{"compound": "Ti4GeN3", "space_group": "P63/mmc", "system": "(20-23) surface", "method": "r2SCAN", "γ_surf [J m⁻²]": 1.89}